electron-attachment-induced cleavage of vapor-phase SnH3Cl into neutral SnH3 and the atomic chlorine anion by r2SCAN-D4//ωB97X-D3(BJ) (remark: not checked against measurements) -> thermochemical onset at 0 K 0.34 eV